P42/nmc tetragonal HfO₂ containing 9.38% aluminum and 9.38% phosphorus on the metal sites, unstressed, disorder represented by a single Hf₂₆Al₃P₃O₆₄ quasirandom cell by r²SCAN+rVV10 (remark: the tetragonal cell is distorted, and is tetragonal only on average) → mean Bader charge of Al 2.59 e, mean Bader charge of Hf 2.73 e, mean Bader charge of P 3.88 e, mean Bader charge of O -1.41 e
interstitial H near the interface of HfO2/SiO2 on Si(001) (model 2), 0.6 Å into the Si from interface 4, the lower (001) face of Si against SiO2, bonded to 1 O at charge +1, bonded to 1 Hf + 1 Si at charge -1 by HSE (remark: one site in one model) → net spin moment (charge state 0) 1 μB, length of the H atom's shortest bond, to Si (charge state 0) 1.568 Å, intrinsic atomic orbital (IAO) charge of the H atom (charge state 0) -0.08 e, largest Hirshfeld spin of one atom, on Si (charge state 0) 0.18 μB
ZrN(100) surface carrying 9.5 adsorbed oxygen atoms per nm², with no adsorbates beforehand, 0.84 nm² slab cell by r²SCAN+rVV10 (remark: a rebuilt layer, which a real surface needn't reach; from a provisional projection; the slab may be too thin) → mean ICOHP of the intact back bonds to N before the modification (surface Zr bonded to 3 O of the added atoms) -3.58 eV, mean ICOHP of the intact back bonds to N after the modification (surface Zr bonded to 3 O of the added atoms) -3.97 eV
Ge(OH)₃–OGe(OH)₃ + H₃O⁺(aq) (Ge–O acid hydrolysis, GeO₂ cluster model), with 2 extra explicit water molecules and 1 M etchant, via an associative route by r²SCAN-D4/SMD//B3LYP-D4 (remark: this method missed its lab check; in ωB97M-V/SMD it lies below a neighboring minimum, so is no barrier from that side; probably too high, as the hydronium must stay beside the bond) → Gibbs energy of the second transition state relative to the separated reactants (H transfer, 25 °C) 34.0 kJ/mol, Gibbs energy of the third transition state relative to the separated reactants (Ge-O breaks and H transfer, 25 °C) 32.5 kJ/mol
β-Si₃N₄, Si_N–Mg_Si complex, N site with Si coordination number 3 and average bond distance 1.74 Å, supercell moment 0 μB for charge -1, 1 μB for charge -2, metastable atomic arrangement for charge -1 by HISS (remark: this method missed its lab check) → transition level above valence band (-1/-2) 4.32 eV, transition level below conduction band (-1/-2) 2.30 eV
baddeleyite (ZrO₂), Si_Zr–Si_Zr complex, charge +1, spin 1/2, about C1 symmetry, nucleus: Zr with 7 O at 2.05 to 2.26 Å, 2.21 Å from the atom with the most spin by PBEsol on HSE06 geometries (remark: the isotropic part lacks core polarization) → axial ⁹¹Zr hyperfine coupling b (A∥ = a + 2b) 0.48 MHz
Si-Cl bond cleavage in SiH(SiH₃)₂-Cl (cluster model of halogen-etched Si) by aqueous HF₂⁻, with 3 extra explicit water molecules and 1 M etchant, via an associative route by PBE0-D3(BJ)/SMD//B3LYP-D4 (remark: this method missed its lab check; rough, as its top isn't a saddle) → Gibbs energy barrier at 25 °C (largest rise from the reactants or any minimum reached first) 32.2 kJ/mol, log10 of the Eyring rate per bond in s⁻¹ (25 °C, 1 mol/L of etchant) 7.2
diamond-cubic Ge in Fd-3m, Au on Ge's site, at the measured lattice, charge -2, spin 1/2, about Cs symmetry, nucleus: Ge with 4 Ge at 2.45 to 2.46 Å, 6.03 Å from the atom with the most spin, mean of 2 alike by DD-PBE0 on HSE06 geometries (remark: sensitive to the k-mesh) → net spin on the atom (in its Voronoi cell) 0.035 electrons
non-crystalline Ga-Zn oxide of metal composition Ga:Zn = 2:1, Ga atom (bonded to 4 O at 1.82 to 1.87 Å), melt-quench model no. 3, without defects by r²SCAN with semicore states (remark: such values missed their lab check; a learned potential made the glass) → quadrupole coupling C_Q of ⁷¹Ga -12.1 MHz
α-quartz SiO2 in P3221, Ga on Si's site next to interstitial Li, charge -1, spin 1/2, about C1 symmetry, nucleus: O with 1 Si at 1.57 Å and 1 Ga at 1.85 Å, 1.85 Å from the atom with the most spin by PBEsol on HSE06 geometries (remark: this charge is never the stable one) → isotropic ¹⁷O hyperfine coupling a -60.5 MHz, axial ¹⁷O hyperfine coupling b (A∥ = a + 2b) -5.70 MHz, quadrupole coupling eQVzz/h of ¹⁷O -4.11 MHz, net spin on the atom (in its Voronoi cell) 0.044 electrons
tetragonal (P42/nmc) Hf0.5Zr0.5O2 with Al on 6.25% of the cation sites, Ti on 3.12% of the cation sites and compensating vacancies on 1.56% of the O sites, stress-free, one quasi-random Zr15Hf14Al2TiO63 cell by r²SCAN+rVV10 (remark: the tetragonal cell is distorted, and is tetragonal only on average) → mean Bader charge of Al 2.58 e, mean Bader charge of Hf 2.73 e, mean Bader charge of Zr 2.69 e, mean Bader charge of Ti 2.35 e, mean Bader charge of O -1.37 e
non-crystalline In-Zn oxide of metal composition In:Zn = 1:5, Zn atom (bonded to 4 O; 3.67 Å from the defect) at an O vacancy holding one H (charge -1; as H on metal; the missing O was bonded to 2 In and 2 Zn; nearest metals Zn at 1.8 Å, Zn at 2.0 Å, In at 2.3 Å, In at 2.7 Å and Zn at 3.4 Å) by HSE06 on r²SCAN geometries (remark: such values missed their lab check; a learned potential made the glass; it may ionize in a larger cell; metals trap two of the electrons, and in HSE06 such forms are almost never as stable as charge +1) → quadrupole coupling C_Q of ⁶⁷Zn -11.7 MHz
CH₂CCH adsorbed on the (110) facet of tetragonal-phase MoSi₂ terminated by molybdenum and silicon by RPBE//rev-vdW-DF2 (remark: the same calculation in rev-vdW-DF2 missed its lab check) → formation energy (against CH4(g) and H2(g)) 3.75 eV
gas-phase abstraction Rh(MeCp)(chd) + F → Rh(cyclo[CH2CHCHCHCHCH])(MeCp) + HF, chd: 1,3-cyclohexadiene by r²SCAN-D4//ωB97X-D3(BJ) (remark: the same calculation in ωB97M-V missed its lab check on transition metals' reaction enthalpies) → reaction enthalpy at 298 K -220.8 kJ/mol
non-crystalline In-Ga oxide of metal composition In:Ga = 1:5, In atom (bonded to 6 O; 3.57 Å from the defect) at interstitial H (charge -1; as H on metal; nearest metals Ga at 1.5 Å, Ga at 2.7 Å, Ga at 2.8 Å, Ga at 2.9 Å and Ga at 3.1 Å) by r²SCAN (remark: not checked against measurements; a learned potential made the glass; usually not the lowest form at this charge; without the cell's charged background, about 0.2 eV higher per unit of positive charge; with the core hole its sign may differ) → initial-state In 1s binding-energy shift (relative to its element's mean in the defect-free film) 0.17 eV, initial-state In 1s binding-energy shift (relative to the same atom without the defect) 0.02 eV
reaction SiH₂Cl₂* → SiH₂Cl* + Cl* on Ni-terminated δ-Ni₂Si(100) (axes b < a < c) precovered with 5.7 CO per nm², slab cell with a surface area of 1.05 nm² by harmonic transition-state theory on optB88-vdW//rev-vdW-DF2 (remark: the same calculation in rev-vdW-DF2 missed its lab check on clean surfaces' barriers; the layer rearranges into a higher form than its reference, and a lower one may exist; the barrier may be too high, as the path starts above the reactants' lowest state; the saddle has no imaginary mode on a rigid slab; the barrier may be too low, as DFT didn't follow the whole path) → log10 of the backward rate constant in s⁻¹ (300 °C, per site at unit coverages) 3.9